DFT results

Calculations on TiVSi in #129 with PBEsol yield an E_form of -0.44 eV atom⁻¹.
Calculations on BaLa3Pd in Pm-3m with LDA yield an E_form of -0.07 eV atom⁻¹.
Calculations on Sc2Y5LaO12 in #1 with LDA (remark: doubtful: it includes the strain energy of another functional's geometry) yield an E_form of -3.92 eV atom⁻¹.
Calculations on SnSi4C5 in Imm2 with PBEsol yield an E_form of -0.01 eV atom⁻¹.
With HSE06, we obtain for CoNiW2As4 in P-3m1 an E_form of -0.15 eV atom⁻¹.
Calculations on In2BNP2 in #8 with HSE06 (remark: doubtful: it includes the strain energy of another functional's geometry) yield an E_form of -0.10 eV atom⁻¹.
Calculations on CuPd2Zn in #225 with TPSS (remark: doubtful: it includes the strain energy of another functional's geometry) yield an E_form of -0.41 eV atom⁻¹.
With RPA@r2SCAN, we obtain for Ta2TiC3 in #71 an E_form of -0.85 eV atom⁻¹.
Calculations on Ba3P2O2Te6 in #164 with r2SCAN yield an E_form of -1.37 eV atom⁻¹.
Calculations on Ga2CuPd in #225 with GAM yield an E_form of -0.52 eV atom⁻¹.
Calculations on Ca2Cu2AsSb in P-6m2 with MACE-MPA-0 (machine-learned potential) yield an E_form of -0.72 eV atom⁻¹.
With PET-OMat-S (machine-learned potential), we obtain for Cu2AlGaCl8 in C2 an E_form of -1.23 eV atom⁻¹.
With r2SCAN, we obtain for NbVCl6 in I4/mmm (remark: not the ground state) an E_form of -1.43 eV atom⁻¹.
With RPA@PBEsol, we obtain for Ru2MnV in #123 (remark: doubtful: it includes the strain energy of another functional's geometry) an E_form of -0.22 eV atom⁻¹.
Calculations on In4CuSb in #12 with r2SCAN (remark: doubtful: it includes the strain energy of another functional's geometry) yield an E_form of 0.07 eV atom⁻¹.
With r2SCAN+rVV10, we obtain for SnGe2Br6 in #12 an E_form of -0.83 eV atom⁻¹.